Task: estimate the PET-MAD-S 1.6 (machine-learned potential) result for Ti3In in P4/mmm (remark: doubtful: it relaxed to a cell whose proportions differ from the given one's by over 8%).
Answer: E_f -0.1 eV/atom